Crystal	Case	Method	Remark	Intensity-weighted harmonic frequency ΣI_iω_i/ΣI_i [cm^-1]
Si(100)-(2×1)-H phase with all dimers doubly occupied as H–Si–Si–H	band of the bend of CH bonded to two C and Ru (mixed with the C-C stretch of CH bonded to two C and Ru; the 3rd highest in wavenumber of 6 such; 2 modes per cell) at the reacting site after the step Si-H* + RuCp2 → Si-Ru(C5H5)* + CpH, A_cell = 1.2 nm²	PBEsol	the product may have lower forms	1031